[PBEsol] Zr2TiMo3N6 (space group P312), neutral Zr-on-Mo antisite (site 1 of 3), 36-atom cell: density of states within about 0.4 eV of the Fermi level = 0.328 states/eV per atom
[r2SCAN] monoclinic TaSn₂PtSe₈ (tantalum tin platinum selenide) (space group Pm): density of states within about 0.4 eV of the Fermi level = 0.217 states/eV per atom
[HSE06] trigonal S1 Se7 Ta1 W3 (space group P3m1), neutral Ta-on-W antisite defect (site 1 of 3), 36-site supercell: density of states within about 0.4 eV of the Fermi level = 0.234 states/eV per atom
[HSE06] rhombohedral intermetallic Zr₃Ru₄Ga (space group R-3m), neutral Ru-on-Zr antisite defect (8-fold site), 32-site supercell: density of states within about 0.4 eV of the Fermi level = 0.374 states/eV per atom
[GFN1-xTB (tight binding)] monoclinic C6 Ge5 Si3 (space group Cm), Al on the Si site (site 3 of 3), 1 of 9 replaced: density of states within about 0.4 eV of the Fermi level = 0.147 states/eV per atom
[r2SCAN] Ti2FePd9 (space group P4/mmm): density of states within about 0.4 eV of the Fermi level = 0.471 states/eV per atom, spin polarisation near the Fermi level = -17.79 %, largest spin moment on one atom = 3.668 μB
[HSEsol] tetragonal As1 Cu4 Ge3 La2 (space group P4mm), Bi on the Ge site (site 1 of 3), 1 of 9 replaced: density of states within about 0.4 eV of the Fermi level = 0.206 states/eV per atom
[r2SCAN] hexagonal intermetallic MoNi₃ (space group P6₃/mmc), neutral Mo-on-Ni antisite defect, 24-site supercell: density of states within about 0.4 eV of the Fermi level = 0.896 states/eV per atom
[r2SCAN+SOC] tetragonal Nb₅Cu₄Si₄ (niobium copper silicide) (space group I4/m), Ge on the Si site, 1 of 12 replaced: density of states within about 0.4 eV of the Fermi level = 0.315 states/eV per atom
[HSE06] WAl5 (space group P-1), neutral W vacancy, 36-atom cell: density of states within about 0.4 eV of the Fermi level = 0.233 states/eV per atom
[HSE12s] tetragonal ZrNi₂Si₂ (zirconium nickel silicide) (space group I4/mmm): density of states within about 0.4 eV of the Fermi level = 0.367 states/eV per atom
[r2SCAN] monoclinic C1 Hf2 N3 Nb2 (space group P2/m), neutral vacancy on the C sublattice, 32-site supercell: density of states within about 0.4 eV of the Fermi level = 0.371 states/eV per atom